[DD-r2SCAN] HfO2 (Pca2_1), nearest-neighbor La(Hf)–H(i) pair, most stable configuration of each charge state (remark: not checked against measurements): lowest principal value of the force dipole tensor at defect charge q = 0 (positive when it dilates the crystal) = 19.1 eV, median of the three elastic dipole tensor eigenvalues for the defect with charge 0 (positive when the crystal tends to expand) = 22.3 eV, P_1 in the 0 charge state (elastic dipole principal values ordered P_1 ≥ P_2 ≥ P_3, positive for dilatation of the crystal) = 24.4 eV
[r²SCAN] rutile (TiO2), Mo(Ti) center, net spin moment: 2 μB for charge 0, 3 μB for charge -1, metastable defect configuration for charge 0 (remark: the carrier changes its orbital on the way; depends on the cell's size; the host also self-traps holes; from an extrapolated curve; such barriers missed their lab check, and real ones can be far lower): classical barrier for hole capture at charge state -1 (configuration-coordinate diagram) = 1.05 eV
[r2SCAN with semicore states] amorphous ternary oxide containing indium and gallium in a mole ratio of 3 to 1, Ga atom (bonded to 5 O at 1.84 to 2.25 Å), defect-free, melt-quenched sample 8 (remark: such values missed their lab check; a learned potential made the glass): C_Q(⁷¹Ga) = -23.0 MHz
[PBEsol + harmonic transition-state theory on rescaled r2SCAN geometries and vibrations] Ta4N3 (I4/mmm), C interstitial migration, C displacing N from its site, fastest direction lying in the (001) plane (remark: not checked against measurements; a lower path may have been missed): log₁₀[D(100 °C)/(m² s⁻¹)] = -64.7, log₁₀[D(400 °C)/(m² s⁻¹)] = -38.2, log₁₀[D(800 °C)/(m² s⁻¹)] = -25.9, diffusion E_a (local Arrhenius slope, 400 °C) = 4.41 eV, base-10 logarithm of the Arrhenius prefactor for diffusion in m²/s at 400 °C = -5.2
[GGA-PBEsol] Sn:Hf0.5Zr0.5O2 in the antipolar Pbca phase, 6.25 cation% Sn, on a (111) polar-phase template at 0% epitaxial strain, in its own energetically favored orientation, one Hf15Zr15Sn2O64 quasirandom configuration (remark: not checked against measurements): smallest of the three pseudocubic lattice parameters = 5.016 Å, intermediate edge length of the pseudocubic cell = 5.061 Å, largest of the three pseudocubic cell lengths = 5.238 Å
[rev-vdW-DF2//r2SCAN+rVV10] Si0.5Ge0.5(100) p(2×2) buckled-dimer surface with 6.5 Cl atoms nm⁻² adsorbed on the initially clean surface, removal of one surface atom as SiCl4(g), 1.23 nm^2 surface supercell (remark: not checked against measurements; an upper bound; one random arrangement of the alloy): E_removal (easiest site found, any ligands from the surface) = 2.67 eV
[r2SCAN-D4/SMD//B3LYP-D4] aqueous-phase attack of the HF2⁻ ion that cleaves the Si–N bond of SiF3-NHSiH3 (a cluster representing silicon nitride), 4 additional explicit water molecules, 1 M etchant, associative mechanism (remark: this method missed its lab check): Gibbs free energy of the reactant complex relative to the separated reactants at 25 °C = 25.0 kJ/mol, Gibbs energy change from the separated reactants to the first intermediate (adduct) at 25 °C = -23.6 kJ/mol, relative free energy at 25 °C of the adduct formed as the second intermediate, with the sum of the isolated reactants set to zero = -10.8 kJ/mol, relative free energy ΔG of the adduct INT3 at 25 °C with the separated reactants as reference = -59.4 kJ/mol, G_rel of TS4 (Si-N scission, H transfer, T = 25 °C, isolated reactants as zero) = -31.6 kJ/mol, ΔG_PC relative to isolated reactants (T = 25 °C) = -76.0 kJ/mol
[LDA] polar orthorhombic (Pca21) Hf0.5Zr0.5O2 with Gd on 12.5% of the cation sites and compensating vacancies on 3.12% of the O sites, clamped to the polar phase's (111) plane at 0% biaxial strain, in its own lowest orientation, one quasi-random Hf14Zr14Gd4O62 cell (remark: not checked against measurements): energy difference from the polar Pca2_1 film, E − E_film(Pca2_1) = 0.0 meV per formula unit
[ωB97X-D3(BJ)] the gas-phase ligand exchange B(CH2CH3)2(CH3) + Zn(C2H5)2 → B(CH2CH3)3 + Zn(C2H5)(CH3): first reactant's reacting B–C bond length = 1.58 Å, Mayer bond order in reactant 1 of the B–C bond involved in the reaction = 1.21, Hirshfeld charge q_B in reactant 1 = 0.19 e, length of the reacting Zn–C bond in the second reactant = 1.96 Å, MBO(Zn–C) for the reacting bond in the second reactant = 0.97, Hirshfeld partial charge on the Zn atom of the second reactant = 0.48 e
[r2SCAN molecular dynamics] Ge(100)-(2×1) with Cl-saturated dimers (1 Cl on each dimer Ge), one impact of a neutral 50 eV Ar atom, 0° incidence, aimed 0.1 Å from the midpoint of the widest opening between the uppermost atoms, line of flight 0.09 Å from a Ge atom lying 2.6 Å beneath the top and 1.91 Å from another Ge atom lying 4.0 Å beneath the top, T_slab = 0 K, depths below the topmost host atom (negative above) (remark: one trajectory, not a mean): nearest-neighbor distance of the projectile at t = 26.1 fs = 2.78 Å, nearest-neighbor distance of the projectile at t = 30.3 fs = 2.40 Å, nearest-neighbor distance of the projectile at t = 41.2 fs = 1.34 Å, nearest-neighbor distance of the projectile at t = 88.9 fs = 3.18 Å, nearest-neighbor distance of the projectile at t = 131 fs = 2.93 Å, nearest-neighbor distance of the projectile at t = 174.7 fs = 3.89 Å
[HSE] Si vacancy near the interface of a ZrO2/SiO2 stack on Si(001), on the Si side, 7.2 Å from interface 1 (SiO2 on the top (001) face of Si), site with 4 Si nearest neighbors (remark: one site in one model; this method missed its lab check): Fermi contact coupling of 29Si at the atom carrying the most spin, charge state +1 = -297.1 MHz
[r²SCAN] zinc at a Σ3 (110) twist grain boundary in body-centered cubic molybdenum, sitting substitutionally on Mo positions, solute excess counted as 2.37 solute atoms per nm²: shortest Zn-Mo contact = 2.69 Å, net Bader charge of the Zn solute atom = -0.23 e, grain boundary expansion relative to the clean boundary, measured along the boundary normal = -0.03 Å